First-principles data

With r2SCAN+U, we obtain for K₂SrU₂O₇ (I4/mmm, no. 139) an energy of formation of -3.14 eV per atom.